DFT results

## Ti$_4$CuGaN$_2$ [P$\bar{6}$m2, no. 187], substitutional manganese on the copper site, 1 in 4
PBEsol results
energy of substitution: 0.4 eV

## magnesium heptaboride [Imma, no. 74], substitutional scandium on the magnesium site (12-fold site), 1 in 4
r²SCAN results
energy of substitution: -0.6 eV

## ZrTiSi2O8 [Cm], Ta substituting for Ti, 1 in 4
HSE06 results
remark: doubtful: it includes the strain energy of another functional's geometry
energy of substitution: 1.4 eV

## Cu3AsS4 [P-43m], Bi substituting for As, 1 in 4
r²SCAN results
energy of substitution: -0.1 eV

## SrTiPt2Al [I-4m2], Ge substituting for Al, 1 in 5
OFR2 results
remark: doubtful: it includes the strain energy of another functional's geometry
energy of substitution: 0.4 eV

## FeRh4Si2 [R-3m], Cr substituting for Fe, 1 in 4
PET-OMat-S (machine-learned potential) results
energy of substitution: 0.2 eV

## SrB2F8 [C2/m], Al substituting for B, 1 in 8
r²SCAN results
remark: doubtful
energy of substitution: -2.0 eV

## Ca5VO6 [C2/m], N substituting for O (site 1 of 2), 1 in 24
r2SCAN+rVV10 results
remark: not the ground state; doubtful: it includes the strain energy of another functional's geometry
energy of substitution: 3.9 eV

## GeSi7 [Pmn21], Sn substituting for Ge, 1 in 4
HSE06 results
energy of substitution: 0.6 eV

## Heusler FeCo$_2$Ge, substitutional zinc on the iron site, 1 in 8
TM results
remark: doubtful: it includes the strain energy of another functional's geometry
energy of substitution: -0.2 eV

## Ta$_2$Ru$_3$Co$_3$ [P4mm, no. 99], substitutional nickel on the cobalt site (next to 4 Co, 4 Ru and 4 Ta), 1 in 12
MACE-MPA-0 (machine-learned potential) results
energy of substitution: -0.4 eV

## ZrMo2ReS8 [Pmm2], point defect In_Mo (site 2 of 2), 1 in 4
r²SCAN results
remark: doubtful: it includes the strain energy of another functional's geometry
energy of substitution: 3.0 eV

## Y$_2$Pd$_6$P$_3$ [P31m, no. 157], substitutional sulfur on the phosphorus site, 1 in 9
HSE06 results
energy of substitution: 0.5 eV

## FeAl$_6$Ge$_2$ [P31m, no. 157], substitutional lead on the germanium site, 1 in 12
PBEsol results
energy of substitution: 1.1 eV

## Na$_3$B$_{20}$ [P2/m, no. 10], substitutional fluorine on the boron site (site 2 of 6), 1 in 40
r2SCAN+rVV10 results
energy of substitution: 0.6 eV

## TaW6Al [P4/mmm], Si substituting for Al, 1 in 4
r2SCAN+D3(BJ)-ATM results
energy of substitution: 0.1 eV

## BaHg$_2$ [Imma, no. 74], substitutional gold on the mercury site, 1 in 16
PBEsol results
energy of substitution: 0.1 eV

## ilmenite-type magnesium titanium trioxide, substitutional silver on the magnesium site, 1 in 8
PBEsol results
energy of substitution: 6.5 eV

## L21 NbRu$_2$Al, substitutional magnesium on the aluminum site, 1 in 8
LDA results
remark: doubtful: it includes the strain energy of another functional's geometry
energy of substitution: 1.5 eV

## CdZnO2 [I-42d], Ga substituting for Zn, 1 in 8
vdW-DF-cx results
remark: doubtful: it includes the strain energy of another functional's geometry
energy of substitution: -1.1 eV

## Ni2AuIn2 [P4/mbm], Pb substituting for In, 1 in 12
HSE06 results
energy of substitution: 0.6 eV

## Na2PdO3 [C2/m], Li substituting for Na (site 2 of 3), 1 in 12
r²SCAN results
energy of substitution: -0.8 eV

## La$_2$Sc [R32, no. 155], substitutional strontium on the lanthanum site (next to 6 La and 6 Sc), 1 in 16
HSE06 results
energy of substitution: 0.6 eV

## La$_4$Bi$_2$AsN$_2$ [C2/m, no. 12], substitutional antimony on the bismuth site, 1 in 6
PET-OMat-S (machine-learned potential) results
energy of substitution: -0.2 eV

## LaYAl2 [P4/mmm], Ge substituting for Al, 1 in 16
HSE06 results
energy of substitution: -0.4 eV

## NaBiZr$_2$O$_6$ [R3, no. 146], substitutional sulfur on the oxygen site (4-fold site), 1 in 18
MACE-MPA-0 (machine-learned potential) results
energy of substitution: 3.0 eV

## fergusonite YNbO4 [C2/c], Sr substituting for Nb, 1 in 4
HSE06 results
remark: doubtful: it includes the strain energy of another functional's geometry
energy of substitution: 8.9 eV

## Ca$_4$IrO$_6$ [R$\bar{3}$c, no. 167], substitutional sulfur on the oxygen site, 1 in 24
LDA results
remark: doubtful: it includes the strain energy of another functional's geometry
energy of substitution: 3.4 eV

## MoPt2-type WPt$_2$, substitutional bismuth on the tungsten site, 1 in 9
PET-OMAD-S (machine-learned potential) results
energy of substitution: 2.5 eV

## SnSi$_2$Ge$_3$ [P$\bar{4}$m2, no. 115], substitutional bismuth on the germanium site (site 2 of 4), 1 in 12
SevenNet-l3i5 (machine-learned potential) results
energy of substitution: 1.2 eV

## gamma-CuTi-type TiAg, substitutional vanadium on the titanium site, 1 in 16
r2SCAN+SOC results
remark: doubtful: it includes the strain energy of another functional's geometry
energy of substitution: 0.7 eV

## La$_6$As$_2$P$_3$Se [P$\bar{1}$, no. 2], substitutional silicon on the arsenic site, 1 in 6
HSE06 results
remark: doubtful: it includes the strain energy of another functional's geometry
energy of substitution: 2.4 eV